Calculated properties

O on C's site next to a vacancy of Si in 3C-SiC in F-43m (3C polytype, charge 0, spin 1, about C3v symmetry, nucleus: Si with 4 C at 1.88 to 1.89 Å, 4.66 Å from the atom with the most spin, mean of 6 alike) was studied in HSE (remark: the isotropic part lacks core polarization), where its ²⁹Si principal hyperfine coupling constant (smallest in magnitude) equals -1.09 MHz, its ²⁹Si principal hyperfine coupling constant (intermediate in magnitude) equals -1.17 MHz and its ²⁹Si A-tensor eigenvalue of greatest magnitude equals -2.44 MHz.

Within HSE, a magnesium atom occupying a silicon lattice site in α-quartz silicon dioxide (charge -1, spin 1/2, about C1 symmetry, nucleus: Si with 4 O at 1.57 to 1.64 Å, 3.99 Å from the atom with the most spin) (remark: HSE06, which gave the structure, may spread the hole too far; the isotropic part lacks core polarization) is found to have a ²⁹Si principal hyperfine coupling constant (smallest in magnitude) of 5.86 MHz, a ²⁹Si principal hyperfine coupling constant (intermediate in magnitude) of 8.42 MHz and a ²⁹Si A-tensor eigenvalue of greatest magnitude of 8.65 MHz.

Within HSE, the vanadium interstitial in diamond cubic silicon in Fd-3m (charge +2, spin 3/2, about Td symmetry, nucleus: Si with 4 Si at 2.35 to 2.36 Å, 5.96 Å from the atom with the most spin, mean of 12 alike) (remark: the isotropic part lacks core polarization) is found to have a ²⁹Si principal hyperfine coupling constant (smallest in magnitude) of -0.79 MHz, a ²⁹Si principal hyperfine coupling constant (intermediate in magnitude) of -0.81 MHz and a ²⁹Si A-tensor eigenvalue of greatest magnitude of -1.24 MHz.

A phosphorus atom occupying a silicon lattice site paired with a carbon atom occupying a nitrogen lattice site in β-silicon nitride (charge +1, spin 1/2, on the N site with 3 Si at a mean 1.73 Å, about Cs symmetry, nucleus: Si with 3 N at 1.72 to 1.73 Å and 1 C at 1.84 Å, 1.84 Å from the atom with the most spin, mean of 2 alike) was studied in HSE (remark: the isotropic part lacks core polarization), where its ²⁹Si principal hyperfine coupling constant (smallest in magnitude) equals 31.6 MHz, its ²⁹Si principal hyperfine coupling constant (intermediate in magnitude) equals 33.4 MHz and its ²⁹Si A-tensor eigenvalue of greatest magnitude equals 35.3 MHz.